Task: estimate the r²SCAN result for HgZnSTe [P3m1, #156].
Answer: lowest zone-centre optic mode frequency (negative when imaginary) 29.17 cm-1

Q: What does PET-OMAD-S (machine-learned potential) give for fluorite-type gold dialuminide (+1% uniaxial strain parallel to [111])?
A: The lowest zone-centre optic mode frequency (negative when imaginary) is 216.9 cm-1.

Task: estimate the PET-OMat-S (machine-learned potential) result for rock-salt cadmium(II) selenide (+2.4% uniaxial strain parallel to [111]).
Answer: lowest zone-centre optic mode frequency (negative when imaginary) 73.95 cm-1

Task: estimate the PBE result for ScInN2 [P4/mmm] (+3.6% uniaxial strain along [110], other dimensions held) (remark: doubtful).
Answer: lowest zone-centre optic mode frequency (negative when imaginary) -65.27 cm-1